First-principles data

Mg₂Zr₃In₃ intermetallic in C222, no. 21; DFT-PBEsol (remark: doubtful: the cell and its end members may not have kept one structure); enthalpy of mixing ΔH_mix from the I4/mmm end members MgZr₃ and MgIn₃ -92.91 meV atom⁻¹